According to PET-MAD-S 1.6 (machine-learned potential), Ag substituting for Cu in Ir4Cu (space group I4/m) (1 in 8) has a substitution energy of 1.21 eV. According to MS-B86bl, a vanadium substitutional on Sc (site 3 of 3) in Sc₅O₂ (space group P1̄, #2) (1-in-20 replacement) (remark: doubtful: it includes the strain energy of another functional's geometry) has a substitution energy of 1.34 eV. At the HSE level, a Bi substitutional on Al in Nb₂AlC MAX phase (1-in-8 replacement) shows a substitution energy of 1.63 eV. According to PET-OMat-S (machine-learned potential), a Mg substitutional on Cu in stannite Cu₂HgSnS₄ (1-in-8 replacement) has a substitution energy of -1.67 eV. According to r2SCAN+rVV10, a Sn substitutional on Ga (site 2 of 2) in VGa₃ (space group I4/mmm, #139) (1-in-27 replacement) has a substitution energy of 1.26 eV. According to GGA-PBEsol, a Mn substitutional on Ti (site 1 of 3) in Ti₅Si (space group Cmmm, #65) (1-in-30 replacement) has a substitution energy of 0.40 eV. At the r2SCAN+SOC level, a Ga substitutional on Ta in TaPd (space group P4/nmm, #129) (1-in-16 replacement) shows a substitution energy of -0.16 eV. According to AM05, a Sb substitutional on As in Rb₂SrCaAs₂ (space group P4̄m2, #115) (1-in-8 replacement) (remark: doubtful: it includes the strain energy of another functional's geometry) has a substitution energy of 0.10 eV. According to vdW-DF-cx, a Cu substitutional on Si in B20 CoSi (space group P2₁3, #198) (1-in-16 replacement) (remark: doubtful: it includes the strain energy of another functional's geometry) has a substitution energy of 1.93 eV. At the GGA-PBEsol level, a Lu substitutional on Eu in EuAu₅ (space group P6/mmm, #191) (1-in-6 replacement) shows a substitution energy of 0.79 eV. At the r2SCAN+D4 level, Cl substituting for S (next to 3 Cd and 1 Mg) in MgCdSSe (space group Pm) (1 in 8) shows a substitution energy of 1.08 eV. At the AM05 level, a Nb substitutional on Ta (site 2 of 2) in Ta₃Ti₂VC₆ (space group P1̄, #2) (1-in-6 replacement) (remark: doubtful: it includes the strain energy of another functional's geometry) shows a substitution energy of 0.18 eV. According to PET-OMat-S (machine-learned potential), a Sn substitutional on Ge in Sc₃ZnAl₃Ge₂ (space group P31m, #157) (1-in-6 replacement) has a substitution energy of 0.68 eV. According to PET-OMat-S+D3(BJ) (machine-learned potential), Ba substituting for Sr in LiSrBi (space group Pnma) (1 in 8) has a substitution energy of 0.13 eV. According to r²SCAN, an Al substitutional on Ni in NiZrGeAs (space group P4/nmm, #129) (1-in-8 replacement) has a substitution energy of -0.12 eV. At the r²SCAN level, a Ti substitutional on Y in YCu₂BiO₂Se₂ (space group P4mm, #99) (1-in-4 replacement) shows a substitution energy of 2.75 eV. According to MACE-MPA-0 (machine-learned potential), Cd substituting for In in InBiTe2 (space group R3m) (1 in 7) has a substitution energy of 0.27 eV. According to DFT-LDA, a Ga substitutional on Al (10-fold site) in ScV₄Al₈ (space group I4/mmm, #139) (1-in-16 replacement) (remark: doubtful: it includes the strain energy of another functional's geometry) has a substitution energy of -0.08 eV. According to r2SCAN+SOC, Sc substituting for Nb in Nb2Mo2C3 (space group C2/m) (1 in 8) (remark: doubtful: it includes the strain energy of another functional's geometry) has a substitution energy of -1.01 eV. At the GGA-PBEsol level, Li substituting for Mn in B2 NiMn (space group Pm-3m) (1 in 16) shows a substitution energy of -0.25 eV. At the rVV10 level, Cu substituting for Ge (site 2 of 2) in Ge2Sb4S3Te5 (space group Cm) (1 in 6) shows a substitution energy of 0.83 eV. At the r2SCAN+D3(BJ)-ATM level, a Ge substitutional on Ta in ZrTaN₃ (space group Pnma, #62) (1-in-8 replacement) (remark: doubtful: it includes the strain energy of another functional's geometry) shows a substitution energy of 5.48 eV. According to HSE, In substituting for Al in LaYAgAl (space group P4mm) (1 in 8) (remark: doubtful: it includes the strain energy of another functional's geometry) has a substitution energy of -0.24 eV. At the GGA-PBEsol level, a Sn substitutional on Bi in CaCuBi (space group P6₃mc, #186) (1-in-8 replacement) shows a substitution energy of -0.06 eV. At the GGA-PBEsol level, a S substitutional on As (site 2 of 5) in In₄Al₃P₂As₅ (space group P1, #1) (1-in-10 replacement) (remark: doubtful) shows a substitution energy of -0.06 eV. At the r²SCAN level, a Br substitutional on At in FrAt (space group Pm3̄m, #221) (1-in-16 replacement) shows a substitution energy of -0.45 eV. According to SevenNet-l3i5 (machine-learned potential), a Pb substitutional on Ga (site 1 of 2) in In₃Ga₂AlN₆ (space group R3, #146) (1-in-4 replacement) has a substitution energy of 2.46 eV. According to HSE, a Na substitutional on Ti (site 2 of 2) in D024 TiPd₃ (space group P6₃/mmc, #194) (1-in-12 replacement) has a substitution energy of 1.39 eV. At the GGA-PBEsol level, an Au substitutional on Rh (next to 12 Nb and 2 Rh) in Nb₁₃Rh₃ (space group Amm2, #38) (1-in-6 replacement) shows a substitution energy of 0.63 eV. At the r²SCAN level, a C substitutional on B (9-fold site) in V₂MoB₄ (space group Immm, #71) (1-in-20 replacement) shows a substitution energy of 1.80 eV. At the PET-OMAD-S (machine-learned potential) level, Al substituting for Si (5-fold site) in LaFeSi2 (space group Cmcm) (1 in 16) shows a substitution energy of 1.20 eV. According to AM05, Ge substituting for P (site 3 of 6) in In5Al2NP6 (space group P1) (1 in 12) (remark: doubtful: it includes the strain energy of another functional's geometry) has a substitution energy of 1.90 eV.